Cu6Zn5Al (Cmmm, #65); PBEsol; bulk modulus: 137 GPa
Hf3MnIr2 (P4/mmm), neutral B interstitial, 24-atom cell, from the pure elements; TM (remark: doubtful: it includes the strain energy of another functional's geometry); formation energy: 0.43 eV
Mg2Au4AgAl (11-20) surface (R-3m, #166), 9.1 Å film; HSE06 (remark: doubtful: it includes the strain energy of another functional's geometry); surface energy: 0.88 J/m2
PbCdSn2S4 (Pm, #6), sheet, 1 layer; LDA (remark: doubtful); electron affinity: 3.40 eV
ZrSSe (P2/m, #10), sheet, 4 layers; r2SCAN+D3(BJ); electron effective mass: 0.43 m_e
NiAg3Cu2Al8 (Pm); PBEsol; formation energy: -0.12 eV/atom
BeZn2Se2Te (P3m1, #156), neutral Zn antisite on the Te site (ZnTe), 24-atom cell; DD-r2SCANH; theoretical widest gap near the Fermi level: 1.893 eV
BaSr2Al2SnO9 (P-3m1, #164); r²SCAN; density: 5.760 g/cm³; mean distance to the nearest neighbour: 2.093 Å; lattice constant a: 5.547 Å; lattice constant c: 6.807 Å; mean distance from Sr to its 12 nearest neighbours: 2.771 Å; mean distance from Ba to its 12 nearest neighbours: 2.786 Å
Cd2Zn3S2Te3 (R3m, #160); PBEsol (remark: without LO-TO splitting); highest zone-center phonon: 311 cm-1
TiMnRuSn (F-43m), (110) surface, 4.3 Å film; PBEsol (remark: doubtful); theoretical band gap: 0.00 eV
Ni7As2Te (I4/mmm, #139), Zn atom occupying a Ni lattice site (ZnNi) (12-fold site), 2.86% Zn; LDA; density of states within about 0.4 eV of the Fermi level: 0.741 states/eV per atom
Sc4Pt2AgZn (11-20) surface (R-3m, #166), 7.0 Å film; PBEsol; density of states within about 0.2 eV of the Fermi level: 0.836 states/eV per atom
BaRh2Zn (R3m); PBEsol; lowest optical phonon at the zone centre (negative if imaginary): 47.45 cm⁻¹
InGaNAs (Pmm2), neutral Ga interstitial, 32-atom cell; HSE12s; density of states within about 0.4 eV of the Fermi level: 0.125 states/eV per atom
Ba2CaS3 (100) surface (Immm, #71), 8.6 Å film; SCAN; electron affinity: 1.57 eV
Mg3Cd2Zn3O8 (P3m1), neutral Zn-on-Cd antisite (site 1 of 2), 64-atom cell, from the pure elements; MACE-MPA-0 (machine-learned potential); formation energy: -1.02 eV